DFT results

Task: estimate the r2SCAN + SOC result for Fe1 Ir1 Ti4 (space group P4/mmm, No. 123).
Answer: orbital moments (spins along c, Fe) 0.017 μB and orbital moments (spins along a, Fe) 0.014 μB

Q: What does r²SCAN give for Ca3 Pd1 Sr1 (space group Pm-3m, No. 221)?
A: The field gradient Vzz (Sr) is 0.00 ×10²¹ V/m², the field gradient Vzz (Ca) is -3.87 ×10²¹ V/m², the field gradient's asymmetry (Ca) is 0.00, the quadrupole coupling size (Ca) is 3.82 MHz, the highest NQR line (Ca) is 0.818 MHz and the field gradient Vzz (Pd) is 0.00 ×10²¹ V/m².

Task: estimate the r²SCAN result for amorphous As0.29Te0.71.
Answer: static dielectric constant 24.652

Q: What does r²SCAN give for Co1 Pt5 (space group Cmmm, No. 65)?
A: The permittivity at 633 nm (ε1) is -18 and the permittivity at 633 nm (ε2) is 28.

Q: What does HSE06 + SOC give for SC16 gallium arsenide?
A: The undoped carriers of each sign (300 K) is 5.3e+17 per cm³, the undoped carriers of each sign (600 K) is 2.2e+18 per cm³ and the undoped carriers of each sign (900 K) is 5.7e+18 per cm³.

Q: What does r²SCAN give for Ir1 La5 Ru2 (space group I4/mcm, No. 140)?
A: The field gradient Vzz (Ir) is -11.4 ×10²¹ V/m² and the field gradient's asymmetry (Ir) is 0.00.

Q: What does r2SCAN + SOC give for hole carriers in Ge1 In4 S4 (space group Pa-3, No. 205)?
A: The Seebeck coefficient at 300 K (doping 1e+21 per cm³) is 46 μV/K.

Task: estimate the r2SCAN + SOC result for Fe1 Ni2 (space group C2/m, No. 12).
Answer: orbital moments (spins along [−0.10 0 1], Fe) 0.056 μB and orbital moments (spins along b, Fe) 0.049 μB

Task: estimate the r²SCAN result for Co1 Fe3 Pd12 (space group P4/mmm, No. 123).
Answer: mean Bader basin volume (Fe) 10.7 Å³, mean Bader basin volume (Co) 11.3 Å³ and mean Bader basin volume (Pd) 15.5 Å³

Q: What does r2SCAN with HSE06 band edges give for magnesium on the niobium site in Mg2 N3 Nb1 (space group C2/c, No. 15) (at the chemical potential limit most favorable to the defect)?
A: The formation energy with Fermi level in mid gap is 3.08 eV.

Task: estimate the r²SCAN result for Ag1 Bi2 O8 Ru1 (space group Cmmm, No. 65).
Answer: rms displacement at 298 K (Ru, a) 0.062 Å, rms displacement at 298 K (Ru, b) 0.071 Å, rms displacement at 298 K (Ru, c) 0.057 Å, rms displacement at 298 K (O, a) 0.101 Å, rms displacement at 298 K (O, b) 0.104 Å and rms displacement at 298 K (O, c) 0.080 Å

Task: estimate the r2SCAN + SOC result for Ba1 Mn1 O8 P2 (space group P-3, No. 147).
Answer: magnetic anisotropy constant 0.020 MJ/m³ and magnetic anisotropy energy 0.019 meV per magnetic atom

Q: What does HSE06 + SOC give for the interface of Al0.4375In0.5625P with InP, (001) orientation, at the in-plane lattice constant of InP?
A: The electron barrier from the first layer into the second is -0.473 eV.

Task: estimate the r²SCAN result for RbIO2F2 (space group Pca21).
Answer: switching barrier upper bound 98.0 meV/atom, polar well depth upper bound 98.0 meV/atom and ideal switching field upper bound 38.1 MV/cm

Q: What does r2SCAN with HSE06's shift give for amorphous As0.21Sb0.16Te0.13Se0.5?
A: The computed Tauc gap is 1.375 eV and the refractive index at 1550 nm is 3.038.

Task: estimate the r²SCAN result for Te1 Ti3 (space group P2_1/m, No. 11) (remark: The state that began with all its spins parallel has lost its moments, and lies 6.4 meV per spin above this order in r2SCAN, which is far less than parallel spins do in the model. So its spins don't follow the model, and none of these values can be relied on).
Answer: Neel temperature 66 K, mean field temperature 112 K, Curie Weiss temperature -157 K, magnon bandwidth 185 meV, fastest magnon speed 60 km/s and slowest magnon speed 27 km/s

Task: estimate the r²SCAN result for Ba2NiOsO6 (space group Fm-3m).
Answer: Curie Weiss temperature 217 K

Task: estimate the r²SCAN result for Ge2 Ir3 Sr1 (space group P6/mmm, No. 191).
Answer: field gradient Vzz (Ir) 10.2 ×10²¹ V/m² and field gradient's asymmetry (Ir) 0.30

Task: estimate the r2SCAN with HSE06 band edges result for antimony on the tin site in strontium stannate (space group Imma, No. 74) (at the chemical potential limit most favorable to the defect) (remark: further charges may be stable; The perfect crystal gains by a distortion that a defect or a carrier set off in another calculation, so it is probably unstable at 0 K, and these numbers are for the undistorted form).
Answer: formation energy with Fermi level at valence band top (charge 0) 0.62 eV

Task: estimate the r2SCAN + SOC result for Co2 Fe1 Ga1 (space group P4/mmm, No. 123).
Answer: orbital moments (spins along c, Fe) 0.048 μB and orbital moments (spins along a, Fe) 0.045 μB

Task: estimate the PBE0 result for carbon on the oxygen site paired with aluminum on the silicon site in α-quartz silica (remark: Al_Si–C_O(+3) may not be converged).
Answer: transition level above valence band (+3/+1) 2.45 eV

Task: estimate the r²SCAN result for vanadium dioxyfluoride (space group Cc, No. 9).
Answer: rms displacement along one axis at 0 K (V) 0.039 Å, rms displacement along one axis at 0 K (O) 0.062 Å and rms displacement along one axis at 0 K (F) 0.061 Å

Q: What does r2SCAN with HSE06 band edges give for fluorine on the selenium site in O2 Sb2 Se3 Sr2 (space group C2/m, No. 12) (4i, frac. coords. 0.37 0 0.3, growth conditions minimizing the defect's E_form) (remark: further charges may be stable; By its imaginary polar vibration the perfect crystal would distort at 0 K, and these numbers are for the undistorted form)?
A: The formation energy with Fermi level at valence band top (charge +1) is 0.66 eV.

Task: estimate the r2SCAN + SOC result for C16H20Br6N6O2Re (space group P-1).
Answer: magnetic anisotropy constant 0.30 MJ/m³ and magnetic anisotropy energy 1.2 meV per magnetic atom